Compound & Case & Method & Remark & Electronic reaction energy [eV] & Reaction free energy with each gas at 1 bar (200 °C) [eV] & Reaction free energy with each gas at 1 bar (300 °C) [eV] & Reaction free energy with each gas at 1 bar (400 °C) [eV] \\
\hline
reaction RuCl2(CO)3(g) + 3/2 O2(g) → Ru(s) + 3 CO2(g) + Cl2(g) & - & RPBE//rev-vdW-DF2 & this method missed its lab check, putting depositions too far uphill & -5.31 & -5.88 & -6.01 & -6.13 \\
reaction 2 Ni(acac)2(g) + 1/2 Si2Cl6(g) + 7/2 H2(g) → Ni2Si(s) + 4 CH3C(O)CHCCH2(g) + 3 HCl(g) + 4 H2O(g) & acac: acetylacetonate & rev-vdW-DF2 & this method missed its lab check, putting depositions too far uphill & 7.35 & 2.42 & 1.43 & 0.46 \\
reaction 1/2 [RuF5]2(g) + 3/4 Si3H8(g) → RuSi(s) + 5/4 SiF4(g) + 3 H2(g) & - & RPBE//rev-vdW-DF2 & this method missed its lab check, putting depositions too far uphill & -10.69 & -12.25 & -12.55 & -12.85 \\
the reaction Rh(acac)3(g) → Rh(s) + 27/4 C(s) + 3 CO2(g) + 21/4 CH4(g) & acac: acetylacetonate & RPBE//rev-vdW-DF2 & this method missed its lab check, putting depositions too far uphill & -4.95 & -10.05 & -11.01 & -11.94 \\
reaction 4/9 CoAl(s) + AlH(CH3)2(g) → 2/9 Co2Al5(s) + 1/12 Al4C3(s) + 7/4 CH4(g) & - & rev-vdW-DF2 & this method missed its lab check, putting depositions too far uphill & -1.83 & -1.82 & -1.85 & -1.86 \\
reaction NiCp(NO)(g) + 4 SiH3Cl(g) → NiSi2(s) + 1/3 CpH(g) + 2 SiCl2(g) + 2/3 C2H2(g) + HCN(g) + CO(g) + 19/3 H2(g) & - & r2SCAN+rVV10//rev-vdW-DF2 & this method missed its lab check, putting depositions too far uphill & 3.69 & -0.79 & -1.61 & -2.44 \\
the reaction TaCp(CO)4(g) + 2 SiH4(g) → TaSi2(s) + 5/2 C2H2(g) + 4 CO(g) + 4 H2(g) & - & RPBE//rev-vdW-DF2 & this method missed its lab check, putting depositions too far uphill & 6.86 & 1.34 & 0.31 & -0.73 \\
reaction Rh(C2H4)2Cp(g) + 5/2 CH3CH(CH3)OH(g) → Rh(s) + 5/2 CH3C(CH3)O(g) + 9/2 C2H4(g) & - & RPBE//rev-vdW-DF2 & this method missed its lab check, putting depositions too far uphill & 1.03 & -2.25 & -2.86 & -3.47 \\
reaction Sc(N(CH3)2)3(g) + 3 Al(CH3)3(g) → Al3Sc(s) + 3 CH3NCH2(g) + 3 C2H6(g) + 3 CH4(g) & - & r2SCAN+rVV10//rev-vdW-DF2 & this method missed its lab check, putting depositions too far uphill & -1.15 & -3.31 & -3.76 & -4.20 \\
RhSi(s) formation via RhH(PF₃)₄(g) + 1/3 Si₃H₈(g) → RhSi(s) + 4 PF₃(g) + 11/6 H₂(g) & - & optB88-vdW//rev-vdW-DF2 & this method missed its lab check, putting depositions too far uphill & 0.15 & -3.14 & -3.76 & -4.37 \\
reaction Ir(acac)(CO)2(g) + 27/2 H2O2(g) → Ir(s) + 7 CO2(g) + 17 H2O(g) & acac: acetylacetonate & rev-vdW-DF2 & this method missed its lab check, putting depositions too far uphill & -42.30 & -48.59 & -49.83 & -51.03 \\
reaction 2 TaBr5(g) + 11 Al(CH3)3(g) → Ta2Al(s) + 10 Al(CH3)2Br(g) + 13 CH3(g) & - & optB88-vdW//rev-vdW-DF2 & this method missed its lab check, putting depositions too far uphill & 18.58 & 10.68 & 9.25 & 7.84 \\